Calculated properties

[mBJ] CaSnTi2O6 (calcium tin titanium oxide) (Amm2): directionally averaged hole effective mass (harmonic mean) = 1.501 m0